r2SCAN run on BaCrHO2 (space group P4/mmm) finished: largest atomic moment = 2.26 μB, magnetisation = 0.00 T, lead of parallel spins over the best other order = -132 meV per magnetic atom
r2SCAN run on Ti7Mo2Al3 (space group I4/mmm) finished: largest atomic moment = 1.39 μB, magnetisation = 0.20 T, size of the spin polarisation at Fermi level = 9 %, lead of parallel spins over the best other order = 2 meV per magnetic atom
r2SCAN run on TiFeBe4 (space group Cmmm) finished: largest atomic moment = 2.16 μB, magnetisation = 0.19 T, size of the spin polarisation at Fermi level = 6 %, lead of parallel spins over the best other order = 37 meV per magnetic atom
r2SCAN run on Li2FePdO4 (space group No. 119) finished: largest atomic moment = 3.82 μB, magnetisation = 0.00 T, size of the spin polarisation at Fermi level = 0.0 %, lead of parallel spins over the best other order = -188 meV per magnetic atom
r2SCAN+U run on La2NiAlO6 (space group No. 14) (remark: the magnetic order is undecided) finished: largest atomic moment = 1.47 μB, magnetisation = 0.10 T, lead of parallel spins over the best other order = 0.0 meV per magnetic atom
r2SCAN+U run on Rb2Fe(SO4)F2 (space group P-1) finished: largest atomic moment = 3.40 μB, magnetisation = 0.00 T, lead of parallel spins over the best other order = -1 meV per magnetic atom
r2SCAN run on BaCrRuH6 (space group No. 109) finished: largest atomic moment = 2.64 μB, magnetisation = 0.43 T, size of the spin polarisation at Fermi level = 100 %, lead of parallel spins over the best other order = 25 meV per magnetic atom
r2SCAN run on GdPd2P2 (space group No. 139) finished: largest atomic moment = 7.05 μB, magnetisation = 0.00 T, size of the spin polarisation at Fermi level = 0.0 %, lead of parallel spins over the best other order = -5 meV per magnetic atom
r2SCAN run on Na3FeN2 (space group P42/mnm) finished: largest atomic moment = 1.19 μB, magnetisation = 0.00 T, lead of parallel spins over the best other order = -8 meV per magnetic atom
r2SCAN+U run on Cs12Cr5O16F7 (space group No. 146) (remark: the magnetic order is undecided) finished: largest atomic moment = 2.41 μB, magnetisation = 0.04 T, lead of parallel spins over the best other order = 0.0 meV per magnetic atom
r2SCAN run on CoMnS2 (space group No. 160) finished: largest atomic moment = 4.02 μB, magnetisation = 0.00 T, lead of parallel spins over the best other order = -235 meV per magnetic atom
r2SCAN+rVV10 run on Fe2O2F (space group C2/c) finished: largest atomic moment = 3.47 μB, magnetisation = 0.00 T, lead of parallel spins over the best other order = -191 meV per magnetic atom
PBE run on RbGd2F7 (space group No. 227) finished: largest atomic moment = 6.82 μB, magnetisation = 0.00 T, lead of parallel spins over the best other order = 0.0 meV per magnetic atom
r2SCAN+rVV10 run on Ru2Sb (space group Fm-3m) finished: largest atomic moment = 0.60 μB, magnetisation = 0.29 T, size of the spin polarisation at Fermi level = 49 %, lead of parallel spins over the best other order = 25 meV per magnetic atom
r2SCAN run on Cu3CdTi4O12 (space group No. 204) finished: largest atomic moment = 0.64 μB, magnetisation = 0.00 T, lead of parallel spins over the best other order = -7 meV per magnetic atom
PBE run on VPt (space group Pm-3m) finished: largest atomic moment = 1.73 μB, magnetisation = 0.85 T, size of the spin polarisation at Fermi level = 58 %, lead of parallel spins over the best other order = 24.9 meV per magnetic atom